Calculated properties

| Crystal | Symmetry | System | Theory | Result |
|---|---|---|---|---|
| WMoS3Te | R3m | neutral vacant S site (site 3 of 3), 24-site supercell, all Δμ = 0 relative to the elemental phases | r2SCAN+rVV10 | formation energy E_f 3.90 eV |
| lanthanum scandium oxide (LaScO3) | P2_1/m | (001) surface plane, thickness t = 12.8 Å | HSE | nearest-neighbor distance averaged over all atoms 2.088 Å; slab thickness between the outermost nuclei 10.94 Å; min. internuclear distance 1.983 Å |
| CaLaCuGa | F-43m | (110) surface, 10.2 Å film | HSE12s | near-Fermi-level density of states (DOS, window half-width ≈ 0.2 eV) 0.415 states/eV per atom |
| intermetallic CoNi2 (010) | C2/c | thickness t = 11.0 Å | GGA-PBEsol | specific surface energy 2.89 J/m² |
| intermetallic WRh3 | P6_3/mmc | - | BLYP | near-Fermi-level density of states (DOS, window half-width ≈ 0.4 eV) 0.729 states/eV per atom |
| Ga2Al2N3P | R3m | (11-20) surface, 4.9 Å film | GGA-PBEsol | specific surface energy 1.30 J/m² |
| rock-salt GaTe | - | Si-for-Ga substitution, 1 out of 27 | r²SCAN | substitution energy E_sub 1.07 eV |
| intermetallic UNi2In | Fm-3m | Hf-for-U substitution, 1 out of 8 | GGA-PBEsol | a 6.357 Å; doped-site bond distance d_avg, averaged over the 8 nearest neighbours 2.779 Å; atomic volume change ΔΩ/Ω_0 -0.916 % |
| intermetallic Y3Au2Zn3 (010) | Cmcm | thickness t = 10.3 Å | r²SCAN | theoretical E_g 0.00 eV |
| RhNi3Se8 | P-3m1 | neutral Se vacancy (next to 2 Ni and 1 Rh), 36-atom cell, from the pure elements | r2SCAN+D3(BJ) | formation energy E_f 1.45 eV |
| Ti4C2GeSn | P-6m2 | Zn-for-Sn substitution, 1 out of 4 | r²SCAN | a 3.110 Å; c 13.31 Å; doped-site bond distance d_avg, averaged over the 12 nearest neighbours 3.015 Å; atomic volume change ΔΩ/Ω_0 -1.087 % |
| LaAuAsH (11-20) | P3m1 | thickness t = 13.0 Å | PBEsol+D3(BJ) | VBM depth below vacuum 3.93 eV |